Calculated properties

monoclinic Bi2AsS2 (010) (C2/m), 6.1 Å thick layer by HISS (remark: doubtful: it includes the strain energy of another functional's geometry) → surface formation energy 0.6 J/m^2
Pd5Ni7 (Cmmm) by DFT-PBEsol → magnetic moment 0.5 Bohr magnetons per atom
In2SbSe (C2/m) by DFT-HSE06 → atomic volume 26 Å3/atom
orthorhombic ZrPdIn2 (010) (Cmcm), 10.4 Å thick layer by DFT-HSE06 (remark: doubtful: it includes the strain energy of another functional's geometry) → surface formation energy 1.2 J/m^2
monoclinic Sr3NiAg (C2/m) by MACE-MPA-0 (machine-learned potential) → B0 17 GPa
monoclinic Cd4SnS4Se (Cm), neutral vacant Cd site (site 4 of 4), 30-atom cell, chemical potentials of the pure elements by DFT-PBEsol → formation enthalpy 1.1 eV
PtPd12In3 (P4/mmm), Hg substituting for In (site 1 of 2), 1 in 6 by DFT-PBEsol → energy of substitution 1.2 eV
CaSn2Te3 (P-3m1), (10-10) surface, 7.7 Å film by DFT-HSE06 → IP 5.0 eV
rhombohedral ZrTiSnS6 (R3) by HISS → calculated Eg 1.3 eV
2H-NbSe2, substitutional Fe impurity at the Nb site, on 1 of 8 sublattice sites by rVV10 → DOS within ~0.4 eV of EF 0.514 states/eV per atom, total spin moment ms of the cell 2.606 μB, largest on-site spin moment 0.329 μB
orthorhombic Pd6Pt2In (Immm) by HISS → DOS within ~0.4 eV of EF 0.624 states/eV per atom, alloy formation enthalpy from the I4/mmm parent compounds Pt8In and Pd8In -5.268 meV per atom
cubic LiBa2PtO6 (Fm-3m), substitutional Cu impurity at the Pt site, on 1 of 4 sublattice sites by DFT-PBEsol → DOS within ~0.4 eV of EF 0.814 states/eV per atom
tetragonal Tl4InBr5 (100) (I4/m), 10.3 Å thick layer by DFT-HSE06 → electron affinity χ 2.6 eV
Ca2Pt4ZnSn3 (P-4m2), neutral Pt vacancy (site 2 of 3), 30-atom cell, from the pure elements by SG4 (remark: doubtful: it includes the strain energy of another functional's geometry) → formation enthalpy 0.6 eV
orthorhombic IrAsTe (Pmn21), neutral vacant As site, supercell size: 24 atoms by DFT-r2SCAN → calculated energy of the lowest unoccupied state relative to the highest occupied state 0.000 eV
Cs2CdNiF6 (Fm-3m) by MACE-MPA-0 (machine-learned potential) (remark: not the ground state) → Poisson's ratio (Voigt–Reuss–Hill average) 0.260, aggregate compressional wave velocity VP 4.251 km/s, polycrystalline transverse sound velocity 2.421 km/s, Debye temperature ΘD from the average sound velocity 310.9 K
tetragonal PtPd9Ag2 (P4/mmm), neutral vacant Ag site, supercell size: 24 atoms by DFT-r2SCAN (remark: doubtful: the cell, or its vacuum, may be too small for this result) → average nearest-neighbor outward relaxation at the defect site -0.047 angstrom
NiBiF5 (C2/c), S substituting for F (site 1 of 3), 1 in 20 by r2SCAN+rVV10 (remark: not the ground state) → energy of substitution 4.3 eV
tetragonal Mg4CuZn (100) (I422), 9.8 Å thick layer by optB88-vdW → E_vac − EF 3.9 eV
orthorhombic AlB2P2As (Cmc21), neutral vacant P site (next to 2 B), supercell size: 72 atoms by DFT-PBEsol (remark: doubtful: it relaxed to a cell whose proportions differ from the given one's by over 8%) → total spin moment ms of the cell 0.874 μB, largest on-site spin moment 0.212 μB
tetragonal V4W5 (I4/mmm) by r2SCAN+SOC → DOS within ~0.4 eV of EF 0.774 states/eV per atom
orthorhombic HfRhSi (Pnma) by DFT-HSE06 → DOS within ~0.4 eV of EF 0.488 states/eV per atom
Ag2Al7 (P-31m), (11-20) surface, 10.2 Å film by DFT-PBEsol → E_vac − EF 4.2 eV
rhombohedral Ag6BiAsO8 (R3) by DFT-r2SCAN → DOS within ~0.4 eV of EF 0.413 states/eV per atom, Voigt–Reuss–Hill shear modulus 8.34 GPa, E_VRH 24.13 GPa, Poisson's ratio (Voigt–Reuss–Hill average) 0.446, aggregate compressional wave velocity VP 3.334 km/s, polycrystalline transverse sound velocity 1.043 km/s